Crystal  Space group  Case  Functional  Remark  Result
aqueous-phase scission of the silicon–oxygen bond in Si(OSiH₃)₃-OSiH₃ (a molecular model for SiO₂) by the HF₂⁻ ion  -  microsolvated by 3 extra waters, 1 mol/L etchant, associative route  PBE0-D3(BJ)/SMD//B3LYP-D4  this method missed its lab check; the vibrations don't confirm a saddle  TS2 free energy referenced to the free reactants (H-transfer step, T = 25 °C) 53.0 kJ mol⁻¹
BaPdGe₃  I4mm  cell and coordinates from the r²SCAN meta-GGA  r²SCAN+SOC + Boltzmann transport with a constant mean free path  not checked against measurements  orbital contribution to the transverse MR ratio (3-axis avg., B·λ = 100 T·nm) 1.4 %; orbital contribution to the transverse MR ratio (3-axis avg., B·λ = 1000 T·nm) 43 %; three-axis-averaged longitudinal orbital magnetoresistance at Bλ = 100 T·nm 0.71 %; three-axis-averaged longitudinal orbital magnetoresistance at Bλ = 1000 T·nm 15 %
SiH₄ adsorbed at the bare (110) facet of IrO₂  -  not dissociated, surface concentration 0.83E14 cm-2  vdW-DF2  the same calculation in r2SCAN+rVV10 missed its lab check; the thin slab distorts; at best metastable, as a reacted form is lower in r2SCAN+rVV10  adsorbate binding energy E_b (more negative = stronger binding) -1.00 eV
gas-phase dissociative electron attachment e⁻ + Ir(OMe)2 → Ir(OMe) + OCH3⁻  -  -  ωB97M-V//ωB97X-D3(BJ)  not checked against measurements; a ground state's spin is unsure  thermochemical reaction threshold ΔE(0 K) 2.00 eV